Computed values

When the aqueous cleavage of the Si-N bond of SiF3-NHSiH3 (a cluster model of silicon nitride) by HF with H3PO4 (3 further explicit waters, etchant at 1 mol/L, its parts already together, associative path) is calculated with ωB97M-V/C-PCM//B3LYP-D4 (remark: this method missed its lab check; the change with temperature is unreliable; rough, as its top isn't a saddle; ωB97M-V's Si-N barriers are far below those from measured etch rates), the log10 of the Eyring rate constant per bond (s⁻¹) at 80 °C and 1 M preassociated etchant is 4.2 and the log10 of the Eyring rate constant per bond (s⁻¹) at 160 °C and 1 M preassociated etchant is 4.1. When the aqueous cleavage of the P-O bond of PO(OH)2-OSi(OH)3 (a cluster model of phosphosilicate glass) by acid hydrolysis with H3O⁺ (3 further explicit waters, etchant at 1 mol/L, associative path) is calculated with PBE0-D3(BJ)/SMD//B3LYP-D4 (remark: this method missed its lab check; the change with temperature is unreliable; probably too high, as the hydronium must stay beside the bond), the log10(k_Eyring/s⁻¹) per bond at 80 °C with 1 mol/L etchant is -6.4 and the log10(k_Eyring/s⁻¹) per bond at 160 °C with 1 mol/L etchant is -5.0. We ran ωB97M-V/C-PCM//B3LYP-D4 on the reaction WO2(OH)-OWO2OH + HO2⁻ (aq, W-O cleavage, anion O-O bond kept, WO3 cluster model) (3 further explicit waters, etchant at 1 mol/L, a path on which the metal first binds the new group) (remark: this method missed its lab check; the change with temperature is unreliable; rough, as its top isn't a saddle; the metal has fewer neighbors than in many solids, so may react far more easily than its film; the metal may hold too few waters; ωB97M-V's barriers on metals are below measured ones; forms with a further bridge, which can be much lower, were left out) and found that its log10(k_Eyring/s⁻¹) per bond at 80 °C with 1 mol/L etchant is 8.3. We ran PBE0-D3(BJ)/SMD//B3LYP-D4 on aqueous-phase oxidation by HOCl of the Si-H bond in silicon modeled as a Si(SiH3)3-H cluster (3 further explicit waters, etchant at 1 mol/L, one-step oxidation) (remark: this method missed its lab check; the change with temperature is unreliable; B3LYP-D4 and ωB97M-V disagree, so the saddle may be misplaced) and found that its log10(k_Eyring/s⁻¹) per bond at 80 °C with 1 mol/L etchant is -4.8.